Simulation summary

formula & symmetry & theory & remark & formation energy referenced to the F-43m phases of LiNbRhIn and NaNbRhIn [meV per atom] \\
\hline
Na₂LiNb₃Rh₃In₃ & Imm2 & BLYP & doubtful: it includes the strain energy of another functional's geometry & 3.857 \\